We ran r²SCAN+rVV10 on S-adsorbed Nb(110) (θ = 4.3 S/nm², initially adsorbate-free surface) (surface area of 0.92 nm² per cell) and found that its mean Bader charge before modification of surface Nb bonded to 1 S of the added atoms is -0.10 e, its average Bader charge on surface Nb atoms with 1 added S, after surface modification is 0.20 e, its mean interatomic distance, prior to modification, along the Nb–Nb back bonds that stay intact, for surface Nb binding 1 added S is 2.827 Å and its dbb(Nb–Nb), mean over intact back bonds, after modification, surface Nb bonded to 1 added S is 2.819 Å.
We ran r²SCAN+rVV10 on F-adsorbed Rh(111) (θ = 24.1 F/nm², initially adsorbate-free surface) (surface area of 0.75 nm² per cell) (remark: a rebuilt layer, which a real surface needn't reach; r2SCAN+rVV10's magnetism here may be an artefact) and found that its mean Bader charge before modification of surface Rh bonded to 1 F of the added atoms is -0.03 e, its average Bader charge on surface Rh atoms with 1 added F, after surface modification is 0.32 e, its mean interatomic distance, prior to modification, along the Rh–Rh back bonds that stay intact, for surface Rh binding 1 added F is 2.669 Å and its dbb(Rh–Rh), mean over intact back bonds, after modification, surface Rh bonded to 1 added F is 2.657 Å.
When N adsorbed on clean InP(110), coverage 1.4 nm⁻² (surface area of 1.47 nm² per cell) is calculated with r²SCAN+rVV10 (remark: a rebuilt layer, which a real surface needn't reach; this coverage is unstable against its neighbours, or a lower structure was missed), the mean Bader charge before modification of surface In bonded to 1 N of the added atoms is 0.89 e, the average Bader charge on surface In atoms with 1 added N, after surface modification is 1.12 e, the mean In–P back-bond length before modification, for back bonds that stay intact, surface In bonded to 1 of the added N is 2.535 Å and the mean bond distance from surface In carrying 1 added N to its back-bonded P neighbours, intact bonds, after modification is 2.517 Å.
When the surface obtained by adsorbing 5.1 HBr per nm² on the bare (111) face of bixbyite-structured In₂O₃ (surface area of 1.78 nm² per cell) is calculated with r²SCAN+rVV10 (remark: a rebuilt layer, which a real surface needn't reach), the mean q_Bader(In) before modification, lifted surface In bonded to 2 added Br atoms is 1.91 e, the average Bader atomic charge after the modification, for lifted surface In bonded to 2 of the added Br is 1.76 e, the initial mean length of the In–O back bonds that survive modification, for surface In that ends up lifted and bonded to 2 added Br is 2.146 Å and the d_avg of uncleaved indium–oxygen back bonds once the surface is modified (lifted surface In carrying 2 added Br) is 2.162 Å.